Simulation summary

Crystal, Symmetry, Case, Theory, Remark, Result
ordered Hf0.5Zr0.5O2, Pc, "substitutional La impurity at the Zr site next to a substitutional Y impurity at the Zr site, polar orthorhombic phase, Hf and Zr in alternate (001) planes, charge -1, spin 1/2, about C1 symmetry, nucleus: Hf with 7 O at 2.03 to 2.26 Å, 2.06 Å from the atom with the most spin", r2SCAN on HSE06 geometries, this charge is never the stable one, net spin within the atom's Voronoi cell -0.011 electrons
3C-SiC, F-43m, "vanadium (V, which isn't a vacancy) on Si's site, 3C polytype, charge -1, spin 1, about Td symmetry, nucleus: Si with 4 C at 1.85 to 1.90 Å, 3.09 Å from the atom with the most spin, mean of 12 alike", hybrid DFT (HSE06), -, net spin within the atom's Voronoi cell 0.009 electrons; PAW-sphere s spin population of the atom 0.003 electrons; integrated p spin density inside the atomic PAW sphere 0.004 electrons
Si-I, -, "substitutional Pt atom next to a substitutional S atom, charge -1, spin 1/2, about Cs symmetry, nucleus: Pt with 4 Si at 2.35 to 2.79 Å and 1 S at 2.40 Å, part of the defect and with the most spin", DD-PBE0 on HSE06 geometries, this charge is never the stable one, net spin within the atom's Voronoi cell 0.217 electrons
α-Al2O3, R-3c, "Hf on Al's site next to La on Al's site, charge +2, spin 1/2, about C1 symmetry, nucleus: Hf with 6 O at 1.99 to 2.08 Å, part of the defect, 5.39 Å from the atom with the most spin", r2SCAN on HSE06 geometries, -, net spin within the atom's Voronoi cell 0.000 electrons
monoclinic HfO2, P21/c, "substitutional S impurity at the O site next to a substitutional Zr impurity at the Hf site, charge -1, spin 1/2, on the O site with 3 Hf at a mean 2.08 Å, about C1 symmetry, nucleus: Hf with 7 O at 2.05 to 2.26 Å, 5.6 Å from the atom with the most spin", DD-PBE0 on HSE06 geometries, -, net spin within the atom's Voronoi cell 0.002 electrons
monoclinic O2Zr, -, "substitutional Cl impurity at the O site next to a substitutional La impurity at the Zr site, charge -1, spin 1/2, on the O site with 3 Zr at a mean 2.09 Å, about C1 symmetry, nucleus: Zr with 7 O at 2.05 to 2.28 Å, 5.57 Å from the atom with the most spin", r2SCAN on HSE06 geometries, -, net spin within the atom's Voronoi cell 0.006 electrons
wurtzite AlN, P63mc, "substitutional Be impurity at the Al site next to a substitutional Zr impurity at the Al site, charge +1, spin 1/2, about C1 symmetry, nucleus: Zr with 5 N at 2.02 to 2.90 Å, part of the defect, 3.79 Å from the atom with the most spin", r2SCAN on HSE06 geometries, -, net spin within the atom's Voronoi cell -0.001 electrons
diamond (C), -, "substitutional Au atom, charge +2, spin 1/2, about C3v symmetry, nucleus: C with 3 C at 1.50 Å and 1 Au at 1.89 Å, with the most spin", r2SCAN on HSE06 geometries, -, net spin within the atom's Voronoi cell 0.408 electrons
wurtzite GaN, -, "substitutional Be impurity at the Ga site next to a substitutional In impurity at the Ga site, charge 0, spin 1/2, about C1 symmetry, nucleus: In with 4 N at 2.10 to 2.12 Å, part of the defect, 3.82 Å from the atom with the most spin", PBEsol on HSE06 geometries, -, net spin within the atom's Voronoi cell 0.000 electrons
zinc-blende Si0.5Ge0.5, F-43m, "substitutional Pt impurity at the Si site, an ordered alloy, charge +1, spin 1/2, about C3v symmetry, nucleus: Si with 4 Ge at 2.39 to 2.41 Å, 4.02 Å from the atom with the most spin, mean of 3 alike", hybrid DFT (HSE06), sensitive to the k-mesh, net spin within the atom's Voronoi cell 0.039 electrons; PAW-sphere s spin population of the atom 0.003 electrons; integrated p spin density inside the atomic PAW sphere 0.015 electrons; integrated d spin density inside the atomic PAW sphere 0.001 electrons
α-quartz O2Si, -, "substitutional Hf impurity at the Si site next to a substitutional N impurity at the O site, charge +2, spin 1/2, about C1 symmetry, nucleus: Hf with 5 O at 1.87 to 2.47 Å and 1 N at 2.15 Å, part of the defect, 2.15 Å from the atom with the most spin", DD-PBE0 on HSE06 geometries, -, net spin within the atom's Voronoi cell 0.003 electrons
rutile O2Sn, P42/mnm, "substitutional Al impurity at the Sn site next to a substitutional N impurity at the O site, charge -1, spin 1/2, about C2v symmetry, nucleus: Sn with 6 O at 2.04 to 2.07 Å, 4.78 Å from the atom with the most spin", PBEsol on HSE06 geometries, -, net spin within the atom's Voronoi cell -0.001 electrons
zinc-blende InP, -, "substitutional S impurity at the P site next to a P vacancy, charge +1, spin 1/2, about C1 symmetry, nucleus: In with 3 P at 2.56 to 2.62 Å and 1 In at 3.23 Å, 4.08 Å from the atom with the most spin", hybrid DFT (HSE06), this charge is never the stable one, net spin within the atom's Voronoi cell 0.134 electrons; PAW-sphere s spin population of the atom 0.039 electrons; integrated p spin density inside the atomic PAW sphere 0.066 electrons; integrated d spin density inside the atomic PAW sphere 0.005 electrons
Ge-I, -, "Sb–vacancy pair (E center), at the measured lattice, charge 0, spin 1/2, about Cs symmetry, nucleus: Ge with 4 Ge at 2.45 to 2.46 Å, 4.09 Å from the atom with the most spin, mean of 2 alike", hybrid DFT (HSE06), -, net spin within the atom's Voronoi cell 0.037 electrons; PAW-sphere s spin population of the atom 0.004 electrons; integrated p spin density inside the atomic PAW sphere 0.018 electrons; integrated d spin density inside the atomic PAW sphere 0.001 electrons
hexagonal La2O3, -, "substitutional Hf impurity at the La site next to a substitutional N impurity at the O site, charge +1, spin 1/2, on the O site with 6 La at a mean 2.73 Å, about C1 symmetry, nucleus: La with 6 O at 2.36 to 2.77 Å and 1 N at 2.65 Å, 2.65 Å from the atom with the most spin", r2SCAN on HSE06 geometries, this charge is never the stable one, net spin within the atom's Voronoi cell 0.039 electrons
argutite (GeO2), -, "substitutional Rh impurity at the Ge site, charge +1, spin 1, about D2h symmetry, nucleus: Rh with 6 O at 1.91 to 1.92 Å, part of the defect and with the most spin", r2SCAN on HSE06 geometries, -, net spin within the atom's Voronoi cell 0.998 electrons
cubic GaP, -, "substitutional Sn impurity at the P site, charge +1, spin 1, about C3v symmetry, nucleus: P with 4 Ga at 2.34 to 2.38 Å, 3.88 Å from the atom with the most spin, mean of 6 alike", hybrid DFT (HSE06), the ground state is unsure, net spin within the atom's Voronoi cell 0.070 electrons; PAW-sphere s spin population of the atom 0.003 electrons; integrated p spin density inside the atomic PAW sphere 0.041 electrons; integrated d spin density inside the atomic PAW sphere 0.002 electrons
rutile O2Ti, P42/mnm, "substitutional Pd impurity at the Ti site, charge +1, spin 1/2, about C1 symmetry, nucleus: Ti with 6 O at 1.82 to 2.19 Å, 2.19 Å from the atom with the most spin", PBEsol on HSE06 geometries, "a lower, rearranged state exists", net spin within the atom's Voronoi cell -0.013 electrons
c-In2O3, -, "substitutional Tc impurity at the In site, charge +3, spin 1/2, on the In site with 6 O at a mean 2.19 Å, about C2 symmetry, nucleus: In with 5 O at 2.08 to 2.20 Å, 3.48 Å from the atom with the most spin, mean of 2 alike", DD-PBE0 on HSE06 geometries, -, net spin within the atom's Voronoi cell 0.001 electrons
beta-N4Si3, -, "substitutional Rh impurity at the Si site, charge 0, spin 1/2, about Cs symmetry, nucleus: Si with 4 N at 1.71 to 1.72 Å, 3.11 Å from the atom with the most spin", DD-PBE0 on HSE06 geometries, -, net spin within the atom's Voronoi cell 0.006 electrons